formula; space group; system; theory; formation energy [eV per atom]; experiment
CuLiO2; C2/m; -; DFT-PBE; -1.1; -
Mn3Cs4Br12; Im-3m; -; r2SCAN+U; -1.5; -
TaYSiO6; P-1; -; DFT-PBE; -3.1; -
BaAu2P4; Fddd; -; DFT-r2SCAN; -0.6; -
CoLa5Si2; Fmmm; -; DFT-r2SCAN; -0.4; -
Ba3Mn2O7H2; C2; -; r2SCAN+rVV10; -2.4; -
Na2C2O5; P21; -; DFT-PBEsol; -1.7; -
In2Ba; P6/mmm; -; DFT-r2SCAN; -0.6; -
TaHfN3; Cmcm; -; DFT-r2SCAN; -1.5; -
NiAs-type FeSb; P63/mmc; -; DFT-r2SCAN; 0.1; formation enthalpy -10 kJ/mol (298 K)
Au2RbAs; I41/amd; -; DFT-r2SCAN; -0.4; -
Ni2NbScSi2; Pmc21; ISPIN = 1; DFT-PBE; -0.8; -
NbSe2Br2; C2/m; -; r2SCAN+rVV10; -0.9; -
MgKP; P4/nmm; -; r2SCAN+rVV10; -0.8; -
MnCoK2S4; I-4; -; DFT-r2SCAN; -1.0; -
Al4Mo2Lu; I4/mmm; -; DFT-r2SCAN; -0.4; -